First-principles data

formula; system; method; remark; closest C(ads)–Ir(surf) contact [angstrom]; maximum C-C bond length within the adsorbate [angstrom]
cyclohexa-1,3-diene on Ir(111) pre-covered with CO at 5.8 per nm²; 1.03 nm² cell, chd: 1,3-cyclohexadiene; rev-vdW-DF2; the layer rearranges into a higher form than its reference, and a lower one may exist; 2.16; 1.53